First-principles data

formula, space group, case, method, remark, result
ferroelectric orthorhombic hafnium(IV) oxide, -, "Sr_Hf-N_O complex, charge 0, spin 1/2, on the O site with 3 Hf at a mean 2.10 Å, about C1 symmetry, nucleus: Hf with 6 O at 1.99 to 2.25 Å and 1 N at 2.16 Å, 2.16 Å from the atom with the most spin", r2SCAN on HSE06 geometries, the electron may be partly the host's own, net spin on the atom (in its Voronoi cell) -0.010 electrons
cubic boron nitride, -, "V_N-Be_B complex, charge -1, spin 1/2, about Cs symmetry, nucleus: B with 3 N at 1.54 to 1.57 Å, with the most spin", HSE06 hybrid DFT, in a test radical the isotropic part was over 25% off the all-electron value, principal ¹¹B hyperfine value (smallest in size) 255 MHz; principal ¹¹B hyperfine value (middle in size) 257 MHz; principal ¹¹B hyperfine value (largest in size) 366 MHz; core-polarization part of the isotropic ¹¹B hyperfine coupling -47.0 MHz
polar orthorhombic (Pca21) Hf0.5Zr0.5O2 with Y on 12.5% of the cation sites and F on 6.25% of the anion sites, -, "stress-free, one quasi-random Hf14Zr14Y4O60F4 cell, single domain, axis 1 the long one and 3 along the polarization as counted from fluorite", r2SCAN meta-GGA, not checked against measurements, elastic constant C44 83 GPa; elastic constant C55 77 GPa; elastic constant C66 112 GPa
wurtzite aluminium nitride, P6_3mc, "N_i-Ga_Al complex, charge +3, C1 symmetry, local vibrational mode: the only one, mainly a stretch of N-N", r2SCAN meta-GGA, the structure may be metastable in r2SCAN, isotope shift of the harmonic wavenumber (¹⁵N in place of ¹⁴N at the defect's N) -34.2 cm-1; isotope shift of the harmonic wavenumber (¹⁵N in place of ¹⁴N at an N 1.13 Å from the defect's N) -37.5 cm-1